Computed values

compound; symmetry; method; result
Ir2TiZr; Cmcm, no. 63; r²SCAN; density of states at the Fermi energy 0.39 per eV per atom
Au4La3Ge4; Immm, no. 71; r²SCAN; formation energy -0.83 eV/atom
CuK2Cl2F2; Cmce, no. 64; r²SCAN; volume 20.1 Å3/atom
Ca3SiAs4; Pnma, no. 62; r2SCAN with spin–orbit coupling; "valence-band spin splitting 0.00 meV; linear-in-k valence-band spin-splitting parameter 0.00 eV Å; conduction-band spin splitting 0.00 meV; conduction-band spin-splitting coefficient α 0.00 eV Å"
La3ScSe6; Pnnm; r2SCAN+rVV10; energy offset between the first and second valence bands 0.12 eV
Ni4Cr; I4/m, no. 87; r²SCAN; "average Bader volume per Cr atom 9.6 Å3; average Bader volume per Ni atom 11.1 Å3"
ZnCoLa2Sb; P4/mmm, no. 123; r2SCAN+rVV10; "bare plasma frequency ωpl 2.76 eV; r.m.s. Fermi speed 4.74 ×10⁵ m/s; product of resistivity and mean free path 33.0 ×10⁻¹⁶ Ω m²; smallest intraband plasma frequency 2.67 eV; highest plasma frequency ωp in any direction 2.80 eV; ρλ product along the best axis 31.3 ×10⁻¹⁶ Ω m²"
TlUV2O8; P-3m1; r2SCAN+U; electron effective mass m* 1.80 m0